| formula | system | functional | remark | result |
|---|---|---|---|---|
| hydroxylated α-Al2O3 substrate, (0001) face, bridging OH site density 15.3 nm⁻² | reaction O-H* + Cu(dmap)2 → O-Cu(dmap)* + Hdmap (first ligand exchange; dmap = 1-dimethylamino-2-propoxo), 1.37 nm² simulation cell | ωB97M-V//r2SCAN+rVV10 | not checked against measurements | E_ads of the unreacted molecule (negative = bound) -1.83 eV; ΔE_rxn from the separated reactants to the separated products 0.06 eV; E(separated products, best site found) − E(separated reactants) -0.35 eV; pre-desorption reaction energy, from separated reactants to adsorbed products -0.83 eV; energy of desorption of the gaseous product 0.89 eV |
| InF3 (01-12) surface | ligand transfer F* + Zn(CH3)2 → CH3* + ZnF(CH3), which hands CH3 to a top In atom (originally bonded to 6 F), in-plane supercell area: 1.17 nm2 | RPBE//r2SCAN+rVV10 | r2SCAN+rVV10 missed its lab check on barriers; a barrierless path may exist; a lower path may exist; the saddle may be that of another motion | activation energy from the adsorbed state -0.06 eV; ETS − E_separated reactants 0.66 eV; Ea,rev (from the adsorbed products) 0.97 eV |
| Si–O bond cleavage by aqueous HF2⁻ in the low-k organosilicate cluster model Si(CH3)(OH)2-OSiH3 | 1 further explicit water, etchant at 1 mol/L, associative path | PBE0-D3(BJ)/SMD//B3LYP-D4 | this method missed its lab check; the change with temperature is unreliable; with so few waters the barrier may be far off | decadic logarithm of the Eyring–Polanyi rate per bond in s⁻¹ at 80 °C with etchant at 1 mol dm⁻³ 2.6 |
| Al replacing Si at the (101) twin boundary of C54-type TiSi2 | areal solute density 2.49 atoms/nm², lattice parameters ordered a < b < c | PBEsol + Landauer transport | the same calculation in r2SCAN missed its lab check on pure metals' clean boundaries; may not be converged | ΔγGB (specific resistance change from the clean GB) -0.003 fΩ m²; resistance-area product 0.967 fΩ m²; mean electron reflection probability 38.3 %; Landauer conductance per unit area 0.3966 ×10¹⁵ S/m² |